Computed values

AlN (aluminum nitride), sheared by +1.2% between the [0001] and [11-20] axes
functional: GGA-PBEsol
theoretical lowest direct bandgap: 4.163 eV
expt.: unstrained AlN (wurtzite, P63mc): band gap 6.3 eV (298 K)

GeBiInTe4, two-dimensional crystal, biaxially strained in plane by -0.5%
functional: PBE0
remark: doubtful
conduction band minimum below the vacuum level: 4.2 eV

HfZrNi6B (space group P4mm, #99), using the HfZrIr6B cell parameters
functional: vdW-DF-cx
theoretical band gap: 0.0 eV

SnGeBi4Te8, sheet, +3.6% biaxial strain in its plane
functional: GGA-PBEsol
theoretical lowest direct bandgap: 0.805 eV